First-principles data

## Nb₃Ru₄Ge (space group R3̄m, rhombohedral)
r2SCAN results
formation energy from the elements: -0.31 eV/atom

## CrPt₁₂In₃ (space group P4/mmm, tetragonal)
r2SCAN results
formation energy from the elements: -0.41 eV/atom